DFT results

r²SCAN ΔSCF on HSE06 geometries predicts that a Si atom (bonded to 4 O at 1.61 to 1.63 Å; 1.4 Å into the amorphous SiO2 from the interface) in a stack of (110) silicon with a nitrided SiO2 dielectric (remark: atoms' shifts narrowly missed their lab check; one small model of the interface; the frozen core made Si's shifts 12% too large in test molecules; includes this model's interface dipole) has a silicon 2p binding energy minus its average over the interior of the Si layer of 3.85 eV. PBEsol ΔSCF on HSE06 geometries predicts that a Si atom (bonded to 4 O at 1.61 to 1.62 Å; 4.6 Å into the amorphous SiO2 from the interface) in a stack of SiO2 layer on the 4H-SiC(1-100) surface (remark: atoms' shifts narrowly missed their lab check; one small model of the interface; the frozen core made Si's shifts 12% too large in test molecules; includes this model's interface dipole) has a Si 2p BE shift (reference: mean peak position inside the 4H-SiC) of 2.38 eV, a Si 2p binding energy shift due to initial-state effects, relative to the average inside the 4H-SiC of 0.80 eV and a total minus initial-state Si 2p core-level shift (both relative to the mean line inside the 4H-SiC) of 1.58 eV. r²SCAN ΔSCF on HSE06 geometries gives a Si atom (bonded to 4 O at 1.60 to 1.64 Å; 4.0 Å from the defect's centre; 1.4 Å into the amorphous SiO2 from the Si/SiO2 interface at the channel's upper face) at a Si dangling bond (backed by three Si, a centre of the Pb family) (charge 0; spin moment 1 μB; 0.9 Å into the Si from the Si/SiO2 interface at the channel's upper face) in a stack of Si(110)/SiO2/HfO2 stack (remark: atoms' shifts narrowly missed their lab check; one small model of the interface; the mean of any spin-split line; the frozen core made Si's shifts 12% too large in test molecules) a Si 2p core-level shift (CLS) referenced to the same atom in the defect-free cell of 0.06 eV. PBEsol ΔSCF on r²SCAN geometries gives a carbon substitutional next to an interstitial nickel atom (C_Si–Ni_i) in Si-I (charge 0, atom: Si with 1 C at 2.00 Å, 1 Ni at 2.26 Å and 3 Si at 2.39 to 2.49 Å, 2.0 Å from the defect) (remark: such values missed their lab check; one k-point can split like atoms by about 0.3 eV; the frozen core may make Si's shifts 10 to 20% too large) a Si 2p core-level shift relative to the perfect crystal of 0.57 eV.